Computed values

At the RPBE + harmonic transition-state theory on rescaled r2SCAN geometries and vibrations level, Br interstitial migration in Pd (Fm-3m) (exposed to Br<sub>2</sub> at 1 bar, extrapolated from infinite dilution, ignoring compound formation) (remark: not checked against measurements; run without spin, though r2SCAN would give the crystal moments; the small cell strains the interstitial, raising its energy; the small cell strains the saddle, raising its energy; the barrier differs much at the rougher settings that chose the path) shows a log₁₀ of the permeability Φ (atoms m⁻¹ s⁻¹) at 100 °C of -42.3, a log₁₀ of the permeability Φ (atoms m⁻¹ s⁻¹) at 400 °C of -15.4 and a log₁₀ of the permeability Φ (atoms m⁻¹ s⁻¹) at 800 °C of -2.9.